Relaxed structures from a DFT study of the gas-phase ligand exchange RhCl3 + Al(N(CH3)2)3 → Rh(N(CH3)2)Cl2 + Al(N(CH3)2)2Cl

They can include metastable forms and fragments. Learned potentials proposed many of the starting structures.

A free molecule (2 C, 2 Cl, 6 H, 1 N and 1 Rh atoms, triplet), relaxed in ωB97X-D3(BJ):
12
pbc="F F F"
Rh -1.463 -0.581 1.146
C 0.095 1.369 -0.293
H -0.472 2.033 0.37
H -0.333 1.447 -1.309
H 1.152 1.68 -0.319
N 0.002 0 0.163
C 0.911 -0.95 -0.438
H 0.6 -1.15 -1.48
H 1.931 -0.532 -0.451
H 0.905 -1.888 0.13
Cl -0.32 -1.695 2.727
Cl -3.007 0.266 -0.246

A free molecule (2 C, 2 Cl, 6 H, 1 N and 1 Rh atoms, singlet), relaxed in ωB97X-D3(BJ):
12
pbc="F F F"
Rh 1.577 0.736 -0.216
C -0.178 -1.437 -0.082
H 0.784 -1.925 -0.284
H -0.887 -1.674 -0.892
H -0.582 -1.808 0.875
N 0.008 0.004 -0.003
C -1.177 0.806 0.267
H -1.92 0.643 -0.531
H -1.613 0.506 1.234
H -0.906 1.869 0.301
Cl 2.1 1.32 -2.277
Cl 2.794 0.959 1.608

The products' complex (1 Al, 6 C, 3 Cl, 18 H, 3 N and 1 Rh atoms, singlet), relaxed in ωB97X-D3(BJ):
32
pbc="F F F"
Rh -0.519 0.787 -1.609
Cl 1.776 1.398 -1.101
Cl -2.744 0.799 -2.122
Cl 1.576 2.942 2.088
Al 0.934 1.263 0.967
C 1.274 -1.318 -2.515
H 1.283 -2.102 -3.289
H 1.614 -1.768 -1.567
H 1.969 -0.526 -2.808
N -0.095 -0.815 -2.405
C -1.041 -1.93 -2.374
H -0.829 -2.591 -1.515
H -0.909 -2.519 -3.296
H -2.069 -1.566 -2.319
C -1.89 0.929 1.054
H -2.867 1.076 0.574
H -1.704 -0.146 1.162
H -1.899 1.384 2.06
N -0.817 1.541 0.253
C -1.116 2.964 -0.027
H -0.33 3.399 -0.664
H -2.091 3.062 -0.527
H -1.124 3.535 0.915
C 1.892 -0.508 2.989
H 1.274 -1.001 3.765
H 2.787 -1.143 2.83
H 2.232 0.456 3.395
N 1.145 -0.313 1.761
C 0.674 -1.558 1.2
H 1.506 -2.246 0.94
H 0.013 -2.105 1.903
H 0.094 -1.379 0.281

An intermediate (1 Al, 6 C, 3 Cl, 18 H, 3 N and 1 Rh atoms, singlet), relaxed in ωB97X-D3(BJ):
32
pbc="F F F"
Rh -1.461 0.87 -1.588
Cl -3.126 1.945 -0.531
Cl 0.589 -0.115 -2.622
Cl -2.861 0.203 -3.259
Al 0.543 -0.18 -0.406
C 1.767 -2.36 0.949
H 2.671 -2.847 0.535
H 1.759 -2.551 2.04
H 0.892 -2.873 0.519
N 1.727 -0.941 0.657
C 2.852 -0.211 1.208
H 2.894 -0.3 2.311
H 2.775 0.863 0.967
H 3.821 -0.571 0.809
C -0.278 2.115 1.073
H -1.051 2.896 1.029
H -0.639 1.306 1.718
H 0.629 2.529 1.547
N 0.059 1.624 -0.271
C 0.716 2.709 -1.011
H 1.017 2.379 -2.012
H 1.618 3.055 -0.475
H 0.029 3.568 -1.109
C -1.588 -2.02 -1.24
H -2.662 -2.063 -1.464
H -1.035 -2.046 -2.183
H -1.309 -2.892 -0.624
N -1.278 -0.794 -0.473
C -2.107 -0.814 0.745
H -3.168 -0.917 0.477
H -1.798 -1.674 1.363
H -1.997 0.106 1.321

The reactants' complex (1 Al, 6 C, 3 Cl, 18 H, 3 N and 1 Rh atoms, singlet), relaxed in ωB97X-D3(BJ):
32
pbc="F F F"
Rh 0.189 -0.072 -1.306
Cl 1.625 1.257 -2.433
Cl 0.929 -1.927 -2.358
Cl -1.452 0.25 -2.821
Al -0.141 0.053 0.976
C 2.815 0.337 0.443
H 3.335 0.428 1.413
H 3.467 -0.202 -0.261
H 2.645 1.323 0.006
N 1.567 -0.419 0.59
C 1.917 -1.809 0.936
H 2.299 -2.336 0.048
H 1.053 -2.363 1.324
H 2.69 -1.812 1.722
C -2.669 -0.806 0.219
H -3.239 -1.508 0.851
H -2.831 0.202 0.622
H -3.065 -0.839 -0.808
N -1.242 -1.177 0.227
C -1.152 -2.629 0.035
H -0.127 -2.951 -0.156
H -1.731 -2.897 -0.862
H -1.572 -3.166 0.903
C 0.516 2.706 0.488
H 0.028 3.52 1.049
H 1.339 2.329 1.106
H 0.938 3.11 -0.445
N -0.469 1.652 0.185
C -1.688 2.301 -0.312
H -2.169 2.892 0.487
H -1.411 2.976 -1.136
H -2.391 1.58 -0.731
